Computed values

A (10-10) slab of Ca2Mg3Ir [No. 194] (slab thickness = 10.2 Å) was studied in mBEEF, where its computed band gap equals 0.0 eV. NbSn2S4Se2 [No. 12] was studied in r²SCAN+D3(BJ), where its lattice constant a equals 13.62 Å, its lattice constant b equals 3.597 Å, its lattice constant c equals 8.849 Å, its density equals 4.857 g/cm³, its mean distance to the nearest neighbour equals 2.541 Å and its β of the conventional cell equals 103.5 °. A vanadium-for-Ti substitution (site 6 of 6) in Ti2CN [No. 156] (substituted fraction x = 1/24) was studied in HSE (remark: doubtful), where its net spin moment of the cell equals 2.392 μB. Within GGA-PBEsol, a (11-20) slab of Hf3TiAs4 [No. 156] (slab thickness = 3.7 Å) is found to have a surface energy of 1.2 J/m². Within PET-OMAD-S (machine-learned potential), a (0001) slab of V3Zn3Al [No. 176] (slab thickness = 4.3 Å) is found to have a surface energy of 1.6 J/m². Within DFT-LDA, a (001) slab of tin(II) sulfide [No. 129] (slab thickness = 11.8 Å) is found to have an ionization energy of 4.6 eV. As measured, SnS (Pnma) has an ionisation energy of 4.71 eV (single crystal, 300 K, XPS). A Cu-for-Zn substitution (Cu_Zn) (site 2 of 2) in HgZn2Te3 [No. 9] (substituted fraction x = 1/12) was studied in r²SCAN+SOC (remark: doubtful: it includes the strain energy of another functional's geometry), where its substitution energy equals 1.2 eV. The (110) surface of Ti4Ta2C5 [C2/m] (4.4 Å film) was studied in r²SCAN, where its work function equals 3.2 eV. Within r²SCAN, a Te-for-Se substitution (Te_Se) in Cu2HgGeS3Se [No. 8] (substituted fraction x = 1/4) is found to have a lattice constant a of 7.935 Å, a lattice constant b of 7.913 Å, a lattice constant c of 6.615 Å, a mean distance from the doped site to its 4 nearest neighbours of 2.605 Å and a change in volume per atom of 1.459 %. A Ta-for-La substitution (Ta_La) (3-fold site) in LaB2C [No. 166] (substituted fraction x = 1/6) was studied in r²SCAN+D3(BJ)-ATM+SOC, where its density of states within about 0.4 eV of the Fermi level equals 0.230 states/eV per atom. Within GGA-PBEsol, Al substituting for Ga in GaSiTe4 [I-4] (1 in 8) is found to have a density of states within about 0.4 eV of the Fermi level of 0.531 states/eV per atom. Within BLYP, an Ag-for-Ca substitution (Ag_Ca) in perovskite rubidium calcium hydride (substituted fraction x = 1/8) is found to have a net spin moment of the cell of 0.999 μB and a largest spin moment on one atom of 0.231 μB.